Q: What does detailed balance with unit sticking on rev-vdW-DF2 give for ZrF₃ adsorbed on Al-terminated D023-ZrAl₃(110) (remark: this method missed its lab check on binding energies)?
A: The log10 of the desorption rate constant in s⁻¹ (200 °C) is -10.1, the log10 of the desorption rate constant in s⁻¹ (300 °C) is -5.3 and the log10 of the desorption rate constant in s⁻¹ (400 °C) is -1.9.

Task: estimate the r2SCAN meta-GGA result for Mg,W-codoped polar orthorhombic ZrO₂ (Pca2₁) with 3.12% Mg and 3.12% W on the cation sites (fully relaxed, one Zr₃₀MgWO₆₄ SQS, uniform switching through the tetragonal P4_2/nmc structure) (remark: the same calculation in r2SCAN+rVV10 missed its lab check; real films switch at far lower fields).
Answer: intrinsic coercive field from the path's steepest slope (forward) 5.7 MV/cm and intrinsic coercive field from the path's steepest slope (backward) 9.7 MV/cm

Q: What does RPBE + harmonic transition-state theory on rescaled r2SCAN geometries and vibrations give for H migration by the interstitial mechanism in Ti3SiC2 (P63/mmc) (no tunneling, in the slowest direction, along [001]) (remark: not checked against measurements)?
A: The log10 of the diffusivity in m²/s (100 °C) is -23.3, the log10 of the diffusivity in m²/s (400 °C) is -15.4, the log10 of the diffusivity in m²/s (800 °C) is -11.9, the activation energy of diffusion (Arrhenius slope at 400 °C) is 1.29 eV and the log10 of the diffusion prefactor D0 in m²/s (400 °C) is -5.7.

Task: estimate the r2SCAN meta-GGA result for an O atom (bonded to 2 In and 2 Zn; 3.05 Å from the defect) at an O vacancy holding one H (charge -1; as H on metal; the missing O was bonded to 1 In, 1 Ga and 2 Zn; nearest metals In at 1.7 Å, Zn at 2.1 Å, Zn at 2.2 Å, Ga at 2.6 Å and Ga at 3.5 Å) in amorphous oxide with a metal composition of In:Ga:Zn = 1:1:2 (remark: not checked against measurements; a learned potential made the glass; metals trap two of the electrons, and in HSE06 such forms are almost never as stable as charge +1; without the cell's charged background, about 0.2 eV higher per unit of positive charge; with the core hole its sign may differ).
Answer: initial-state O 1s binding-energy shift (relative to its element's mean in the defect-free film) 0.17 eV and initial-state O 1s binding-energy shift (relative to the same atom without the defect) -0.28 eV

Q: What does PBE0-D3(BJ)//ωB97X-D3(BJ) give for the protonolysis reaction WCl₆ + (CH₃)₃CNH₂ → W((CH₃)₃CNH)Cl₅ + HCl in the gas phase (remark: the same calculation in ωB97M-V missed its lab check on transition metals' reaction enthalpies)?
A: The reaction enthalpy at 298 K is -9.1 kJ/mol.

Q: What does r2SCAN+rVV10 give for a top Ni atom (originally bonded to 5 F) carrying 2 I (the surface has 2 F fewer) on NiF₂(110) (1.20 nm^2 surface supercell)?
A: The Bader charge of the Ni atom is 1.18 e, the total Bader charge of the ligands is -0.69 e, the outward displacement of the Ni atom is 0.82 Å, the length of the Ni atom's shortest bond to the surface is 1.95 Å and the number of the Ni atom's remaining bonds to the surface is 3.

Q: What does HSE06-D3(BJ)//r2SCAN+rVV10 give for the reaction Sb(CH3)3(g) → Sb(CH3)2* + CH3* (dissociative adsorption; Sb(CH3)2 goes to the Ge adatom and CH3 to the Ge rest atom) at an adatom and the nearest rest atom (bare Ge and bare Ge) on clean adatom-covered Ge(111)-(2×2) surface (periodic surface cell, 1.66 nm²) (remark: r2SCAN+rVV10 missed its lab check on barriers; a higher saddle may lie on the way; a spin crossing wasn't calculated; its electronic state is in doubt)?
A: The activation barrier (from the adsorbed state) is 1.60 eV, the transition-state energy (relative to the separated reactants) is 0.41 eV, the reverse barrier is 2.28 eV and the overall barrier (largest rise from any state to a later one) is 1.60 eV.

Task: estimate the r2SCAN meta-GGA result for Al on Si's site next to a vacancy of O in HfSiO4 (I41/amd) (charge +1, Cs symmetry, atom: the defect's Al, with 4 O as neighbours).
Answer: single-atom (Einstein) wavenumber (stiffest axis, with all other atoms held) 694 cm-1, single-atom (Einstein) wavenumber (middle axis, with all other atoms held) 522 cm-1 and single-atom (Einstein) wavenumber (softest axis, with all other atoms held) 341 cm-1

Task: estimate the r2SCAN+rVV10 result for the reaction O-SiCl3* + H2O2 → O-SiCl2(OOH)* + HCl (co-reactant's ligand exchange; following O-H* + SiCl4 → O-SiCl3* + HCl; the grafted Si is bonded to one O of the surface) on (101) face of α-cristobalite (SiO₂) bearing 4.9 single silanols (≡Si–OH) per square nanometre (slab area 1.63 nm² per cell).
Answer: Si-O distance at the transition state (a bond that the reaction forms) 1.79 Å, H-O distance at the transition state (a bond that the reaction forms) 1.19 Å, H-Cl distance at the transition state (a bond that the reaction forms) 2.16 Å, O-H distance at the transition state (a bond that the reaction breaks, shorter of two) 0.99 Å, O-H distance at the transition state (a bond that the reaction breaks, longer of two) 1.25 Å and Si-Cl distance at the transition state (a bond that the reaction breaks) 2.30 Å

Task: estimate the PBEsol ΔSCF on HSE06 geometries result for an O atom (bonded to 2 Al at 1.79 to 1.83 Å and 1 Zn at 2.11 Å; 4.1 Å from the defect's centre; 0.6 Å into the amorphous Al2O3 from the interface) at an O vacancy with 2 N in place of 2 O beside it (charge +2; 1.2 Å into the amorphous Al2O3 from the interface) in a stack of amorphous Al₂O₃/amorphous InGaZn₄O₇ heterostructure (remark: atoms' shifts narrowly missed their lab check; one small model of the interface; includes a wider rearrangement of the stack).
Answer: core-level O 1s binding-energy shift (relative to the mean line inside the amorphous Al2O3 without the defect) 0.47 eV, initial-state part of the O 1s shift (relative to the mean line inside the amorphous Al2O3 without the defect) 1.02 eV and final-state (screening) part of the O 1s shift (relative to the mean line inside the amorphous Al2O3 without the defect) -0.55 eV

Q: What does r2SCAN+rVV10 give for the ligand transfer F* + CF3COOH → CF3COO* + HF, which hands CF3COO to a top La atom (originally bonded to 9 F) on LaF₃(0001) (1.33 nm^2 surface supercell) (remark: this method missed its lab check on barriers; a lower path may exist; the barrier may be largely the molecule's release from another site; the saddle covers only part of the step; the saddle may be that of another motion)?
A: The activation barrier (from the adsorbed state) is 0.52 eV, the transition-state energy (relative to the separated reactants) is -0.63 eV, the reverse barrier (from the adsorbed products) is 0.36 eV and the overall barrier (largest rise from any state to a later one, desorption included) is 0.88 eV.

Q: What does r2SCAN meta-GGA give for interstitial C at the coincidence interface of Si-terminated CoSi2(111) with Ru(0001) (one solute atom per 0.86 nm², matched at 7:13 surface cells, rotated by 5.2°, Ru strained by 2% and 2%) (remark: not checked against measurements; an idealized interface, with no sites tried inside the Ru; it's nearly two separate defects in one place; the conductor would break within itself first)?
A: The free-surface segregation energy from its most stable form, which pushes one Co off its site into an interstice, in bulk CoSi2 (negative if bound) (solute on the Ru fracture surface) is -2.60 eV.